Calculated properties

LAK on r2SCAN geometries gives Si3Ge (P-4m2) containing 1.5×10²¹ B atoms/cm³ in place of 12.5% of the Ge atoms (chemically ordered alloy, periodic neutral impurities, r2SCAN lattice of the undoped host, spin-orbit coupling neglected) (remark: the same calculation in HSE06 missed its lab check) a computed energy gap change due to doping, between the band edges of host character of 0.006 eV.
r2SCAN predicts that Si-doped ZnO (P63mc, 2.78% of Zn sites substituted, 1.2×10²¹ cm⁻³) (neutral dopants on a regular lattice, r2SCAN cell of the dopant-free crystal, SOC off) (remark: the same calculation in HSE06 missed its lab check) has a computed energy gap change due to doping, between the band edges of host character of -0.106 eV.
LAK on r2SCAN+rVV10 geometries gives Ta-doped 2H-WS2 (P63/mmc, 12.5% of W sites substituted, 2.3×10²¹ cm⁻³) (periodically doped bulk layered solid, neutral dopants, cell held at the pristine r2SCAN+rVV10 size and shape, no spin-orbit interaction) (remark: the same calculation in HSE06 missed its lab check) a computed energy gap change due to doping, between the band edges of host character of -0.146 eV.
LAK on r2SCAN geometries predicts that B-doped SiGe (F-43m, 8.7×10²⁰ cm⁻³, 3.7% of Ge sites substituted) (chemically ordered alloy, periodic neutral impurities, r2SCAN lattice of the undoped host, spin-orbit coupling neglected) (remark: the same calculation in HSE06 missed its lab check) has a computed energy gap change due to doping, between the band edges of host character of -0.026 eV.
LAK on r2SCAN+rVV10 geometries gives 2H-WS2 (P63/mmc) with P on 1.56% of the S sites (5.7×10²⁰ cm⁻³) (bulk layered crystal, periodic array of neutral dopants, at the undoped r2SCAN+rVV10 lattice, no spin-orbit coupling) (remark: the same calculation in HSE06 missed its lab check) a computed energy gap change due to doping, between the band edges of host character of -0.055 eV.
LAK on r2SCAN geometries gives 4H-SiC (P63mc) with Sb on 6.25% of the Si sites (3.0×10²¹ cm⁻³) (periodic array of neutral dopants, site beside 4 C (quasi-cubic), at the undoped r2SCAN lattice, site symmetry 3m, no spin-orbit coupling) (remark: the same calculation in HSE06 missed its lab check; another form is close in energy, and other methods may prefer it) a computed energy gap change due to doping, between the band edges of host character of -0.175 eV.
TASK on r2SCAN geometries gives phosphorus-doped germanium (Fd-3m) with a substitutional dopant concentration of 3.4×10²⁰ cm⁻³ (0.781 at.%) (periodic charge-neutral doping, pristine r2SCAN lattice constants, SOC not included, using the L-valley conduction band edge) (remark: the same calculation in HSE06 missed its lab check; the band edge that is followed isn't the host's outermost in this method) a computed energy gap change due to doping, between the band edges of host character of -0.031 eV.
LAK on r2SCAN geometries predicts that heavily tungsten-doped SnO2 (P42/mnm) with 2.08% tin-site substitution (5.7×10²⁰ cm⁻³) (neutral dopants on a regular lattice, r2SCAN cell of the dopant-free crystal, SOC off) (remark: the same calculation in HSE06 missed its lab check) has a computed energy gap change due to doping, between the band edges of host character of 0.052 eV.
HSE06 on r2SCAN geometries gives Te-doped InAs (F-43m, 6.6×10²⁰ cm⁻³, 3.7% of As sites substituted) (ordered neutral dopants, r2SCAN+rVV10 lattice parameters of the pristine host, spin-orbit coupling neglected) (remark: this method missed its lab check) a computed energy gap change due to doping, between the band edges of host character of 0.012 eV.
TASK on r2SCAN geometries gives Se-doped GaAs (F-43m, 6.25% of As sites substituted, 1.4×10²¹ cm⁻³) (neutral dopants on a regular lattice, r2SCAN cell of the dopant-free crystal, SOC off) (remark: the same calculation in HSE06 missed its lab check) a computed energy gap change due to doping, between the band edges of host character of -0.039 eV.
r2SCAN predicts that Si3Ge (P-4m2) with Sn on 6.25% of the Ge sites (7.5×10²⁰ cm⁻³) (ordered alloy, periodic array of neutral dopants, at the undoped r2SCAN lattice, no spin-orbit coupling) (remark: the same calculation in HSE06 missed its lab check) has a computed energy gap change due to doping, between the band edges of host character of -0.030 eV.
LAK on r2SCAN+rVV10 geometries gives niobium-doped 2H-WS2 (P63/mmc) at a doping level of 3.7×10²⁰ atoms/cm³ (2% W-site substitution) (periodically doped bulk layered solid, neutral dopants, cell held at the pristine r2SCAN+rVV10 size and shape, no spin-orbit interaction) (remark: the same calculation in HSE06 missed its lab check) a computed energy gap change due to doping, between the band edges of host character of -0.028 eV.